Simulation summary

HSE06 ΔSCF on r2SCAN+rVV10 geometries predicts that a Hf atom (in HfI3; bonded to 3 I, and to 3 O of the surface) of reacted HfI4 (split into HfI3 (on Hf and O) and I (on Hf)) on hydroxylated m-HfO<sub>2</sub>(-111) slab with 2.3 singly coordinated and 2.3 bridge-bonded OH groups per nm² of surface (surface coverage 0.76 nm⁻²) (remark: its lab check passed, but had no case like this; other products may be lower; less sure for a transition metal in a compound) has a XPS chemical shift of Hf 4f7/2 from the substrate component of 0.62 eV.